At the DFT (PBEsol) level, Ag2RuW (Cmcm, no. 63) shows a density of 13.46 g/cm³, a mean distance to the nearest neighbour of 2.609 Å, a lattice constant a of 5.222 Å, a lattice constant b of 10.28 Å, a lattice constant c of 4.602 Å and a mean distance from the Ag site to its 12 nearest neighbours of 2.820 Å.